DFT results

When Ta(NH2)(HI)I4 adsorbed on N-terminated ε-TaN(10-11) is calculated with rev-vdW-DF2 (remark: some starts fell apart, so it may be short-lived), the shortest bond from adsorbate I to surface Ta is 2.90 Å, the shortest bond from adsorbate N to surface Ta is 2.18 Å, the longest Ta-I bond length within the adsorbate is 3.05 Å, the I-H bond length within the adsorbate is 1.66 Å and the Ta-N bond length within the adsorbate is 2.22 Å.

When the decomposition of chemisorbed or physisorbed Ti(NH2)I2 to surface-bound Ti(NH)I2 and H on N/Ti-terminated TiN(100) is calculated with rev-vdW-DF2, the N-H distance in the transition state (breaking bond) is 1.35 Å, the magnitude of the transition state's imaginary frequency (rigid slab) is 1457 cm-1, the net Bader charge on the adsorbate in the transition state is -0.11 e and the zero-point correction to the forward barrier is -0.15 eV.

We ran optB88-vdW//rev-vdW-DF2 on the reaction Ni(EtCp)2(g) + Si2H6(g) → NiSi2(s) + 2 cyclo[C(CCH2)CHCHCHCH](g) + 6 H2(g) (remark: this method missed its lab check, putting depositions too far uphill) and found that its electronic reaction energy is 3.87 eV, its reaction free energy with each gas at 1 bar (200 °C) is -0.55 eV, its reaction free energy with each gas at 1 bar (300 °C) is -1.29 eV and its reaction free energy with each gas at 1 bar (400 °C) is -2.04 eV.

We ran r2SCAN meta-GGA on an H atom (of a hydroxyl; nearest O at 0.982 and 1.85 Å; its O has Ga at 1.95 Å (which has 5 O), In at 2.14 Å (6 O)) at interstitial H (charge +1; as a hydroxyl; nearest metals Ga at 2.3 Å, Ga at 2.7 Å, In at 2.8 Å, Zn at 2.9 Å and In at 3.0 Å) in a-InGaZnO4 cooled at a rate of 3 × 10¹² K/s (remark: such values missed their lab check, which had only other elements; a learned potential made the glass; includes a lasting rearrangement of the glass) and found that its quadrupole coupling C_Q of ²H is 0.244 MHz and its field-gradient asymmetry η is 0.04.

We ran LAK + Landauer transport on the Σ33 (225)[1-10] symmetric tilt grain boundary in fcc Ir (remark: the same calculation in r2SCAN missed its lab check) and found that its specific resistance is 0.624 fΩ m², its mean electron reflection probability is 55.4 % and its Landauer conductance per area is 0.8882 ×10¹⁵ S/m².

We ran DFT (PBEsol) on a cadmium-on-aluminum substitution in θ-CuAl2 (remark: not checked against measurements) and found that its lowest principal value of the elastic dipole (positive if it expands the crystal) is 2.3 eV, its middle principal value of the elastic dipole (positive if it expands the crystal) is 3.3 eV and its highest principal value of the elastic dipole (positive if it expands the crystal) is 4.9 eV.

When [ZnF2(OH)(H2O)]⁻(aq) (singlet tetrahedral complex) is calculated with ωB97M-V/SMD//B3LYP-D4 with no outer waters, the lowest Wiberg bond order from Zn to F is 0.16, the highest Wiberg bond order from Zn to F is 0.17, the Wiberg bond order from Zn to hydroxide is 0.24 and the Wiberg bond order from Zn to water is 0.10.

When the reaction O-H* + O-GaMe2* → (O)2GaMe* + CH4 (later ligand exchange; following O-H* + GaMe3 → O-GaMe2* + CH4; the grafted Ga is bonded to one O and one OH of the surface) on α-Al2O3(0001), hydroxylated, 15.3 bridging OH groups/nm² (1.37 nm² surface cell) is calculated with HSE06-D3(BJ)//r²SCAN+rVV10 (remark: not checked against measurements), the reaction energy (to the separated products) is -0.35 eV, the reaction energy (to the adsorbed products, before desorption) is -0.56 eV and the desorption energy of the gaseous product is 0.20 eV.

We ran HSE06 hybrid DFT on a gold-on-silicon substitution in beta-Si3N4 (charge 0, spin 1/2, about C1 symmetry, nucleus: Au with 4 N at 1.95 to 2.14 Å, part of the defect, 2.14 Å from the atom with the most spin) (remark: the ground state is unsure) and found that its net spin on the atom (in its Voronoi cell) is 0.280 electrons, its net s spin on the atom (in its PAW sphere) is -0.012 electrons, its net p spin on the atom (in its PAW sphere) is 0.031 electrons and its net d spin on the atom (in its PAW sphere) is 0.247 electrons.

We ran LDA + Landauer transport on Mn segregated at the fcc Rh Σ5 (310)[001] symmetric tilt GB (Rh-site substitution, solute areal density 4.38 nm⁻²) (remark: the same calculation in r2SCAN missed its lab check on pure metals' clean boundaries; the solute changed the boundary's structure; what a magnetic solute adds depends strongly on the functional; may not be converged) and found that its specific resistance added to the clean boundary's is 0.018 fΩ m², its specific resistance is 0.560 fΩ m², its mean electron reflection probability is 56.9 % and its Landauer conductance per area is 1.016 ×10¹⁵ S/m².

When a nitrogen-on-aluminum antisite defect in AlN (charge +2, C3v symmetry, atom: the defect's N, with 4 N as neighbours) is calculated with HSE06 at r²SCAN's lattice, the single-atom (Einstein) wavenumber (stiffest axis, with all other atoms held) is 717 cm-1.

When wurtzite Al0.75Sc0.25N with Ga on 16.7% of the cation sites ((0001) film at +2% biaxial strain, one quasi-random Al28Sc12Ga8N48 cell, single domain) is calculated with r²SCAN+rVV10 (remark: not checked against measurements), the elastic constant C11 is 303 GPa, the elastic constant C12 is 129 GPa, the elastic constant C13 is 121 GPa, the elastic constant C33 is 215 GPa and the elastic constant C44 is 111 GPa.

We ran r²SCAN ΔSCF on r²SCAN+rVV10 geometries on a Ni atom (bonded to 2 O and 2 N) of gaseous bis(1-dimethylamino-2-methyl-2-propoxo)nickel (Ni(dmamp)2) (isolated molecule) (remark: its lab check passed, but lacked some of these elements; functionals disagree widely; less sure for a transition metal in a compound) and found that its core-level Ni 2p3/2 binding-energy shift (relative to Ni bonded to 4 C in gaseous Ni(CO)4) is -2.82 eV, its initial-state part of the Ni 2p3/2 shift (relative to Ni bonded to 4 C in gaseous Ni(CO)4) is -3.61 eV and its final-state (screening) part of the Ni 2p3/2 shift (relative to Ni bonded to 4 C in gaseous Ni(CO)4) is 0.79 eV.

When the reaction Ru(PhEt)(Et-chd) → Ru(PhEt)* + Et-chd* (Ru(PhEt)(Et-chd) = (1-ethyl-1,4-cyclohexadiene)(ethylbenzene)ruthenium) at a full inhibitor layer of butanal (bound by butanal → C4H7O* + ½ H2; 3.8 per nm²) on bare ruthenium(0001) (1.57 nm² supercell) is calculated with optB88-vdW//r²SCAN+rVV10 (remark: not checked against measurements; a surface atom is drawn up, over an unknown barrier; from a constrained structure, not a true saddle; its electronic state is in doubt; the inhibitors move aside, over an unknown barrier), the transition-state energy (relative to the separated reactants) is 4.36 eV, the activation barrier (from the adsorbed state) is 5.45 eV and the shift of the transition-state energy by the inhibitor (inhibited less uninhibited surface, each at its best site) is 6.18 eV.

When the transformation of HF plus GeF3(OSiH3) into SiH3(OH) plus GeF4 under aqueous conditions (1 molar in pure water, molecules treated as undissociated, explicit solvent omitted) is calculated with ωB97M-V/SMD//B3LYP-D4 (remark: checked against only a few measurements; the continuum hydrates HF too weakly), the Gibbs energy of reaction at 25 °C is -3.0 kJ/mol and the electronic energy of reaction is 1.5 kJ/mol.

When the OH⁺ + Sb(OH)2 + 2e⁻ fragmentation channel of gas-phase Sb(OH)3 under electron impact is calculated with CCSD(T)//ωB97X-D3(BJ) (remark: not checked against measurements), the thermochemical threshold energy at 0 K is 16.84 eV.

We ran r2SCAN meta-GGA on an O atom (bonded to 1 Ga and 2 Zn at 1.80 to 1.89 Å) in amorphous multicomponent oxide with In, Ga and Zn cations in a mole ratio of 1:3:6 (melt-quench model no. 2, without defects) (remark: such values missed their lab check; a learned potential made the glass) and found that its quadrupole coupling C_Q of ¹⁷O is 3.09 MHz and its field-gradient asymmetry η is 0.89.

We ran r2SCAN meta-GGA on SiGe (F-43m) with Bi replacing 3.12% of the Si atoms (7.3×10²⁰ cm⁻³) (ordered-alloy model without spin-orbit coupling, periodic arrangement of neutral dopant atoms, undoped bulk r2SCAN cell dimensions) (remark: not checked against measurements) and found that its shift of the valence band edge on doping (aligned at the host's cores) is -0.026 eV, its spectral weight kept by the valence band edge is 98 %, its share of the valence band edge on Bi is 2.9 %, its shift of the conduction band edge on doping (aligned at the host's cores) is -0.077 eV, its spectral weight kept by the conduction band edge is 87 % and its share of the conduction band edge on Bi is 5.2 %.

When an In atom (bonded to 6 O; 2.53 Å from the defect) at an O vacancy holding two H (charge +2; as one H on metal and a hydroxyl; the missing O was bonded to 2 In and 1 Ga; nearest metals Ga at 1.8 Å, In at 2.2 Å, In at 2.4 Å, Ga at 3.4 Å and Zn at 3.5 Å) in amorphous multicomponent oxide with In, Ga and Zn cations in a mole ratio of 3:1:2 is calculated with r2SCAN meta-GGA (remark: such values missed their lab check, which had only other elements; a learned potential made the glass), the quadrupole coupling C_Q of ¹¹⁵In is 195 MHz and the field-gradient asymmetry η is 0.08.

We ran PBE0-D3(BJ) on r²SCAN+rVV10 geometries on the reaction Si-O + H2 → Si-H + H-O of one molecule with one Si-O bond in OSG (SiCOH) with one methyl group per Si atom (modeled as Si22C22O33H66) (for one representative 1.64 Å Si–O bond, attacked Si coordinated by 2 O and 2 C, leaving O by 2 Si, Si–O–Si angle 149°) (remark: barely checked against measurements; the glass is a bond-switching model; probably about 0.2 eV too low, to judge by coupled cluster on molecules) and found that its transition-state energy (relative to the free gas and the empty glass) is 2.70 eV and its activation barrier (from the molecule's lowest state beside the bond) is 2.70 eV.

We ran RPBE//rev-vdW-DF2 on *MoO(OH)Cl2 → *MoOCl2 + *OH on β-Mo2N(001) (Mo/N-terminated) (remark: this method puts whole depositions too far uphill) and found that its reaction energy (each species adsorbed separately) is 0.84 eV.

We ran PBEsol on HSE06 geometries on a defect pair of a copper-on-zinc substitution and the zinc vacancy in ZnO (charge -2, spin 1/2, about Cs symmetry, nucleus: Zn with 4 O at 1.88 to 2.01 Å, 3.16 Å from the atom with the most spin, mean of 2 alike) (remark: the isotropic part lacks core polarization) and found that its isotropic ⁶⁷Zn hyperfine coupling a is -6.37 MHz and its axial ⁶⁷Zn hyperfine coupling b (A∥ = a + 2b) is -0.91 MHz.

When P42/nmc tetragonal ZrO2, Sr on 6.25% of cation sites, compensating O vacancies on 3.12% of O sites (in-plane cell vectors of the polar phase's (111) plane scaled by +2% biaxial strain, own orientation of lowest energy, one special quasi-random Zr30Sr2O62 cell) is calculated with r2SCAN meta-GGA (remark: the same calculation in r2SCAN+rVV10 missed its lab check; the tetragonal cell is distorted, and is tetragonal only on average; linear only in small fields), the mean static permittivity (at fixed strain) is 36.4, the static permittivity normal to the film (at fixed strain, with its fourfold axis at about 55° to the film's normal) is 25.3, the lowest principal static permittivity (at fixed strain) is 23.7, the middle principal static permittivity (at fixed strain) is 29.0 and the highest principal static permittivity (at fixed strain) is 56.4.

We ran DFT (PBEsol) on the step running along the [1-10] direction on the (110) facet of Ta in Im-3m (obtained from the unreconstructed stepped (3 3 -2) surface with single-layer steps and 4.9 Å terraces) and found that its lowering of the step energy by relaxation (per period) is 429 meV, its number of missing neighbours per period (within 3.41 Å, beyond the terraces') is 4, its step period is 4.64 Å and its step height is 2.32 Å.

We ran rev-vdW-DF2 on adsorbed CCCC on Al-terminated Al3Ti(110) (remark: this method missed its lab check) and found that its formation energy (against CH4(g) and H2(g)) is 6.86 eV.

When a one-layer-thick CuInP2S6 sheet with a CuInP2S6-type crystal structure (under +2% biaxial strain, relaxed from a polar initial structure, polarization up) is calculated with r2SCAN meta-GGA (remark: not checked against measurements), the lattice constant is 6.237 Å, the thickness between its outer atomic planes is 3.34 Å, the out-of-plane 2D polarization (positive upward) is 4.550 pC/m, the electrostatic potential step (vacuum above minus below) is 0.514 V and the mean in-plane 2D stress (positive if tensile) is 1.68 N/m.

When the reaction O-H* + TiBr4 → O-TiBr3* + HBr at a full inhibitor layer of (dimethylamino)trimethylsilane (bound by SiMe3(NMe2) + H* → SiC3H9* + C2H7N; 0.7 per nm²) on methylated amorphous SiO2 with 2.8 Si-CH3/nm² and 1.4 OH/nm² (model of SiOCH) (1.45 nm² supercell) is calculated with rev-vdW-DF2//r²SCAN+rVV10 (remark: not checked against measurements; one patch of a glass that a learned potential made; the slab may have a lower form), the transition-state energy (relative to the separated reactants) is 0.59 eV, the activation barrier (from the adsorbed state) is 1.05 eV, the shift of the transition-state energy by the inhibitor (inhibited less uninhibited surface, each at its best site) is 0.56 eV, the reaction energy (from the separated reactants to the adsorbed products) is 0.11 eV and the reaction energy (from the separated reactants to the separated products) is 0.47 eV.

We ran HSE06 hybrid DFT on a defect pair of a fluorine-on-oxygen substitution and the indium vacancy in bixbyite In2O3 (charge -1, spin 1/2, on the In site with 6 O at a mean 2.19 Å, about C1 symmetry, nucleus: F with 3 In at 2.21 to 2.31 Å, part of the defect, 4.61 Å from the atom with the most spin) (remark: this charge is never the stable one; in a test radical the isotropic part was over 25% off the all-electron value) and found that its principal ¹⁹F hyperfine value (smallest in size) is -1.06 MHz, its principal ¹⁹F hyperfine value (middle in size) is -1.08 MHz, its principal ¹⁹F hyperfine value (largest in size) is 1.08 MHz and its core-polarization part of the isotropic ¹⁹F hyperfine coupling is 0.06 MHz.

When the second transition state in the aqueous cleavage of the Si-O bond of Si(CH2SiH3)(OH)2-OSiH3 (a cluster model of a low-k film or a silane's monolayer) by OH⁻ (3 further explicit waters, etchant at 1 mol/L, associative path; at this point: Si-O breaks) is calculated with ωB97M-V/SMD//B3LYP-D4, the Si-O Wiberg bond order (bond to the leaving group) is 0.23, the intrinsic atomic orbital charge on the central Si is 1.78 e and the intrinsic atomic orbital charge on the leaving O is -1.06 e.

We ran DFT-LDA on P42/nmc tetragonal HfO2, Sr on 9.38% of cation sites, compensating O vacancies on 4.69% of O sites (zero pressure, one Hf29Sr3O61 SQS) (remark: the same calculation in r2SCAN+rVV10 missed its lab check; the tetragonal cell is distorted, and is tetragonal only on average) and found that its mean static permittivity (at fixed strain) is 25.8, its lowest principal static permittivity (at fixed strain) is 23.0, its middle principal static permittivity (at fixed strain) is 25.5 and its highest principal static permittivity (at fixed strain) is 28.9.

We ran ωB97X-D3(BJ) on gaseous NiOBr (name: bromooxonickel) and found that its Ni-O distance is 1.640 Å, its Ni-Br distance is 2.233 Å and its Br-Ni-O angle is 179 degrees.

We ran r2SCAN meta-GGA on a defect pair of a nitrogen-on-oxygen substitution and a nitrogen-on-oxygen substitution in monoclinic HfO2 (charge +3, at a 3-fold site of O, C1 symmetry, local vibrational mode: the only one, mainly a stretch of N-N) (remark: its lab check passed, but had no case like this) and found that its isotope shift of the harmonic wavenumber (¹⁵N in place of ¹⁴N at both of the defect's N) is -63.5 cm-1.